DFT results

LDA gives a two-dimensional structure of Ga2In2SSe3 in Pm (2L) (remark: doubtful) an ionization potential of 5.98 eV.

LDA gives the ScY3C2Se2(11-20) surface in P3m1 (5.5 Å thin film) an ionization potential of 3.99 eV.

LDA predicts that the (010) surface of MgCdTe2 in C2/m (4.2 Å film) has an ionization potential of 4.83 eV.

WC predicts that the (010) surface of CdHgS2 in Pmc21 (14.3 Å film) has an ionization potential of 5.80 eV.